Calculated properties

HSE06 gives the Si–Mg complex (SiC–MgC) in diamond (C) (charge -1, spin 1/2, about Cs symmetry, nucleus: C with 3 C at 1.45 to 1.53 Å and 1 Mg at 1.83 Å, 2.3 Å from the atom with the most spin) an A(¹³C) principal value (smallest in magnitude) of 88.8 MHz, an A(¹³C) principal value (second largest in magnitude) of 89.8 MHz, a largest-magnitude principal value of the ¹³C hyperfine tensor of 197 MHz and a part of the ¹³C hyperfine constant a_iso due to core-electron spin polarization of -42.1 MHz.
HSE06 predicts that the N–Ti complex (Nᵢ–Ti_Si) in 4H-SiC (4H polytype, charge +2, spin 1/2, on the quasi-cubic site of Si, about Cs symmetry, nucleus: C with 3 Si at 1.85 to 1.87 Å and 1 Ti at 1.96 Å, 2.71 Å from the atom with the most spin, mean of 2 alike) has an A(¹³C) principal value (smallest in magnitude) of 7.04 MHz, an A(¹³C) principal value (second largest in magnitude) of 7.46 MHz, a largest-magnitude principal value of the ¹³C hyperfine tensor of 18.4 MHz and a part of the ¹³C hyperfine constant a_iso due to core-electron spin polarization of -3.43 MHz.